PW6B95-D3(BJ)//ωB97X-D3(BJ) gives the product-side complex on the gas-phase ligand-exchange pathway from WHCl5 + AlH3 to WH2Cl4 + AlH2Cl (singlet) (remark: not checked against measurements) an enthalpy at 298 K relative to the separated reactants of -214.8 kJ/mol. r2SCAN+rVV10 predicts that a shorted capacitor of wurtzite Al0.67Sc0.33N (0001) on Pt(111) and under Ti(0001) (8 cation planes thick, ordered alloy with zigzag chains of the rarer cation, fcc Pt and hcp Ti strained to fit the film, single domain, polarized toward the top interface, planes counted from the interface that the polarization points away from) (remark: not checked against measurements; an electrode reconstructed; an interface reacted) has a density of states at the Fermi level in cation plane 7 of 0.031 per eV per cation and a density of states at the Fermi level in cation plane 8 of 0.12 per eV per cation. rev-vdW-DF2 with HSE06 band edges predicts that a substitutional gallium impurity at the lanthanum site (Ga_La) in rhombohedral lanthanum aluminate in R-3c, no. 167 (with the pure elements as reservoirs) (remark: not checked against measurements) has a formation energy with Fermi level in mid gap of 6.78 eV and a most stable charge with Fermi level in mid gap of 0.00 e. HSE06 on r2SCAN+rVV10 geometries gives cation-codoped polar orthorhombic ZrO2 containing Zn (6.25% of cation sites) and Mo (6.25% of cation sites) (stress-free, one quasi-random Zr28Zn2Mo2O64 cell, uniform polarization reversal with oxygen crossing the cation planes, through Pbcm) (remark: not checked against measurements) a switching barrier of 139.0 meV per formula unit. transition-state theory with Eckart tunneling on PBE0-D3(BJ)//ωB97X-D3(BJ) predicts that the protonolysis reaction Al(C2H5)2F(g) + HF(g) → Al(C2H5)F2(g) + C2H6(g) (remark: the same calculation in ωB97M-V missed its lab check on rates; overstated, as the saddle lies below the reactants) has a log10 of the rate constant in cm³ molecule⁻¹ s⁻¹ (100 °C, high-pressure limit) of -10.1, a log10 of the rate constant in cm³ molecule⁻¹ s⁻¹ (200 °C, high-pressure limit) of -10.7, a log10 of the rate constant in cm³ molecule⁻¹ s⁻¹ (300 °C, high-pressure limit) of -11.1 and a log10 of the rate constant in cm³ molecule⁻¹ s⁻¹ (400 °C, high-pressure limit) of -11.4. B2GP-PLYP-D3(BJ)//ωB97X-D3(BJ) gives the Mn(SiH3)(CO)4⁻ + CO channel of dissociative attachment to Mn(SiH3)(CO)5 in the gas phase (remark: not checked against measurements) a thermochemical threshold energy at 0 K of -1.00 eV. binary-encounter-Bethe (BEB) theory on G0W0 levels//ωB97X-D3(BJ) gives gaseous VOCl3 (name: trichlorooxovanadium) (remark: not checked against measurements) a peak total electron-impact ionization cross section of 14.3 Å² and an electron energy at the peak of the ionization cross section of 76 eV. r2SCAN+rVV10//rev-vdW-DF2 gives the reaction NiCp(NO)* → Ni(NO)* + (Cp)* on Ni-terminated δ-Ni2Si(100) (axes b < a < c) precovered with 13.4 Si per nm² (1.05 nm² cell) (remark: the same calculation in rev-vdW-DF2 missed its lab check on clean surfaces' barriers; an adsorbed state may be short-lived; the barrier may be too high, as the path starts above the reactants' lowest state; the surface itself rearranges; DFT didn't follow the whole path) an activation barrier from the adsorbed reactant of 1.72 eV. r2SCAN+rVV10//rev-vdW-DF2 gives the decomposition of chemisorbed or physisorbed CH3CCH2 to surface-bound CH2CCH2 and H on Hf/N-terminated HfN(100) (remark: the same calculation in rev-vdW-DF2 missed its lab check) an activation barrier from the adsorbed reactant of 0.77 eV. r2SCAN+rVV10 predicts that the etch step (*NH)2(*O)Si(OH) + HCl(g) → (*NH)2SiCl(OH) + *OH (HCl breaking the Si-O back bond) on amorphous Si2N2O with 1.7 NH2, 3.4 OH and 3.4 NH per nm² (at the Si that starts bonded to O at 1.62, O at 1.66, N at 1.70 and N at 1.73 Å, whose 1.66 Å bond breaks, 1.18 nm² cell) (remark: not checked against measurements; its edge-sharing tetrahedra may be unusually reactive; one patch of a glass that a learned potential made; one site of one small amorphous model; the surface is metastable, as it has a lower form) has a reaction energy (from the separated reactants to the product) of -0.02 eV. LAK with a full core hole on r2SCAN geometries predicts that an O atom (neighbours Zn at 2.06 Å (which has 4 O), In at 2.14 Å (6 O), In at 2.20 Å (5 O), In at 2.22 Å (5 O); 2.68 Å from the defect) at an O vacancy (charge +2; the missing O was bonded to 2 In and 2 Zn; nearest metals Zn at 2.2 Å, In at 2.5 Å, Zn at 2.6 Å, In at 2.7 Å and Zn at 3.6 Å) in amorphous In-Ga-Zn oxide (In:Ga:Zn = 3:1:1) (1 eV broadening, energy scale calibrated to ZnO's measured peak) (remark: such values missed their lab check; a learned potential made the glass) has an onset of the O K-edge absorption (where the cross-section reaches 0.25 Mb) of 531.51 eV, a centroid of the O K-edge absorption (over 528 to 548 eV) of 537.91 eV, a peak energy of the O K-edge absorption (1st of 3 peaks) of 533.7 eV, a peak energy of the O K-edge absorption (2nd of 3 peaks) of 537.6 eV and a peak energy of the O K-edge absorption (3rd of 3 peaks) of 539.1 eV. r2SCAN+rVV10 gives the band of the O-H stretch of OH bonded to Mo and two Zr (one mode per cell) at the reacting site after the step O-H* + MoO2Cl2 → O-MoO2Cl* + HCl on hydroxylated m-ZrO2(001) (7.5 μ-OH per nm²) (1.1 nm² cell) (remark: not checked against measurements; the product may have lower forms) an infrared intensity (per cell, field normal to the surface) of 8.2 km/mol. HSE06 + transition-state theory with a kT/h prefactor gives an unsaturated bond on a C atom bonded to three Si atoms, close to the interface of SiO2 on the polar faces of 4H-SiC, model 3 (0.7 Å into the 4H-SiC from interface 2, the C face, (000-1), of 4H-SiC against SiO2, total charge +1, reaction: C-H → bare C + H in a nearby bond) (remark: one path at one site in one model; the bonds that change differ from those named; this method missed its lab check) a log10 of the zero-point-corrected forward rate per second (at 125 °C) of -25.4 and a log10 of the zero-point-corrected forward rate per second (at 400 °C) of -9.5. DD-r2SCAN predicts that Mg on Ga's site next to a vacancy of Ga in wurtzite GaN in P63mc (net spin 2 μB at charge +2 and 1 μB at charge +1) (remark: the same atoms are lower as another defect) has a mass-weighted displacement ΔQ between the charge states (+2/+1) of 2.01 amu^½ Å and a largest displacement of an atom between the charge states (+2/+1) of 0.20 Å. HSE06 gives a germanium monovacancy complexed with a germanium monovacancy (V_Ge–V_Ge) in zinc-blende GeSi (an ordered alloy, net spin 1 μB at charge -1 and 0 μB at charge -2) (remark: the same atoms are lower as another defect; such energies were too low in their lab check) a vertical emission energy if radiative (electron capture at charge -1) of 0.22 eV, a vertical photoionization energy (electron release from charge -2) of 0.59 eV, a vertical emission energy if radiative (hole capture at charge -2) of 0.50 eV and a vertical photoionization energy (hole release from charge -1) of 0.88 eV. r2SCAN with a full core hole gives an O atom (neighbours Zn at 1.96 Å (which has 4 O), In at 2.11 Å (5 O), In at 2.19 Å (6 O), In at 2.22 Å (6 O)) in a-InZnO (In:Zn = 5:1) (defect-free, quenched sample 3, 1 eV broadening, energy scale calibrated to ZnO's measured peak) (remark: such values missed their lab check; a learned potential made the glass) an onset of the O K-edge absorption (where the cross-section reaches 0.25 Mb) of 532.02 eV, a centroid of the O K-edge absorption (over 528 to 548 eV) of 538.29 eV, a peak energy of the O K-edge absorption (1st of 3 peaks) of 534.3 eV, a peak energy of the O K-edge absorption (2nd of 3 peaks) of 536.7 eV and a peak energy of the O K-edge absorption (3rd of 3 peaks) of 538.6 eV. rev-vdW-DF2//r2SCAN+rVV10 predicts that the reaction Sn(NMe2)4 → Sn(NMe2)3* + NMe2* (dissociative adsorption) on bare α-quartz SiO2(0001), closed by siloxane bridges (1.44 nm² cell) (remark: not checked against measurements) has an adsorption energy before reaction (negative if bound) of -0.56 eV. r2SCAN+rVV10//rev-vdW-DF2 predicts that the reaction of adsorbed CH3CH2OH with adsorbed O to give adsorbed CH3CH2O and adsorbed OH on Mo(110) pre-covered with 10.7 O atoms per nm² (1.12 nm² cell) (remark: not checked against measurements; the layer has a lower arrangement that the search missed) has a reaction energy (each species adsorbed separately) of -0.74 eV. r2SCAN on HSE06 geometries predicts that a substitutional tungsten impurity at the hafnium site complexed with a substitutional carbon impurity at the oxygen site (W_Hf–C_O) in monoclinic hafnium oxide in P2_1/c, no. 14 (charge -1, spin 1/2, on the O site with 4 Hf at a mean 2.20 Å, about C1 symmetry, nucleus: O with 1 W at 2.00 Å and 2 Hf at 2.05 to 2.12 Å, 2.0 Å from the atom with the most spin) has a quadrupole coupling eQVzz/h of ¹⁷O of -2.26 MHz and a net spin on the atom (in its Voronoi cell) of 0.060 electrons. r2SCAN+rVV10 gives the etch step (*Si)2(*SiH)SiH + Br(g) → (*Si)2(*SiH)Si• + HBr(g) (Br• taking H) on H-terminated Si(100)-(2×1) (one H per dimer atom) (1.18 nm² cell) (remark: not checked against measurements; the product is barely a minimum) a desorption energy of the gaseous product of 0.30 eV. CCSD(T)//ωB97X-D3(BJ) gives the gas-phase dissociative electron attachment e⁻ + Nb(O)HEt2 → Nb(O)Et2 + H⁻ (remark: not checked against measurements; some of this molecule's thresholds have a large triples correction) a thermochemical threshold energy at 0 K of 2.36 eV. r2SCAN on HSE06 geometries predicts that an oxygen monovacancy complexed with a substitutional germanium impurity at the lanthanum site (V_O–Ge_La) in hexagonal lanthanum oxide (charge 0, spin 1/2, on the O site with 4 La at a mean 2.39 Å, about Cs symmetry, nucleus: La with 6 O at 2.36 to 2.56 Å, 3.97 Å from the atom with the most spin, mean of 2 alike) (remark: this charge is never the stable one) has a net spin on the atom (in its Voronoi cell) of 0.032 electrons. harmonic transition-state theory on optB88-vdW//rev-vdW-DF2 predicts that the reaction Ru(C6H6)(chd)* → Ru(cyclo[CCHCHCHCHCH])(chd)* + H* on Ru(10-15) precovered with 11.8 H per nm² (1.69 nm² cell, chd: 1,3-cyclohexadiene) (remark: the same calculation in rev-vdW-DF2 missed its lab check on clean surfaces' barriers; an adsorbate's ring lies on the surface, and has nearly left its metal; may be too fast, as any rise to the separated fragments isn't counted) has a log10 of the forward rate constant in s⁻¹ (200 °C) of 5.4, a log10 of the forward rate constant in s⁻¹ (300 °C) of 6.8 and a log10 of the forward rate constant in s⁻¹ (400 °C) of 7.8. r²SCAN predicts that an O atom (bonded to 1 Ga and 3 Zn; 3.66 Å from the defect) at interstitial H (charge +1; as a hydroxyl; nearest metals Ga at 2.5 Å, Zn at 2.6 Å, Zn at 2.7 Å, Ga at 2.8 Å and Zn at 3.0 Å) in a-GaZnO (Ga:Zn = 1:2) (remark: such values missed their lab check; a learned potential made the glass; includes a lasting rearrangement of the glass) has a quadrupole coupling C_Q of ¹⁷O of 4.93 MHz and a field-gradient asymmetry η of 0.24.